Crystal & Space group & Theory & Modulus of elasticity in shear [GPa] & Young's modulus (Y) [GPa] \\
\hline
Mg$_4$Rh$_6$CuAs$_6$ & No. 229 & r2SCAN & 51 & 134 \\
CuMn$_7$Si$_{16}$O$_{40}$ & No. 1 & r2SCAN+U & 83 & 208 \\
Ca$_5$Ga$_6$O$_{14}$ & No. 36 & r2SCAN & 41 & 109 \\
CsAsSeS$_5$ & No. 31 & r2SCAN+rVV10 & 4.4 & 11.7 \\
YZrGe$_2$ & No. 11 & r2SCAN & 61 & 153 \\
Y$_{12}$Co$_{35}$AlB$_{24}$ & No. 65 & r2SCAN & 137 & 335 \\
Pa2GeO6 & P-1 & r2SCAN & 47 & 120 \\
ordered Ge$_{0.5}$Si$_{0.5}$ & No. 187 & r2SCAN & 62 & 150 \\